Formula & Space group & Case & Functional & Remark & Result & measured \\
\hline
SnCdTe$_2$ & R$\bar{3}$m & (11$\bar{2}$0) face, 8.6 Å film & DFT-LDA & - & WF 4.6 eV & - \\
dhcp Co & P63/mmc & (0001) surface, 4.0 Å film & r²SCAN & doubtful: it includes the strain energy of another functional's geometry & surface formation energy 2.2 J m⁻² & Co (Fm-3m): mean surface energy = 1.95 J/m² (solid at melting point) \\
MnFeNi & P3m1 & - & GGA-PBEsol & without LO-TO splitting & highest-frequency Γ mode without LO–TO splitting 344 cm⁻¹ & - \\
θ-Al2O3 & C2/m & (100) surface, 11.5 Å film & revPBE+D3(BJ) & doubtful: it includes the strain energy of another functional's geometry & surface formation energy 1.2 J m⁻² & Al2O3 (phase not stated): mean surface energy = 0.905 J/m² (face) \\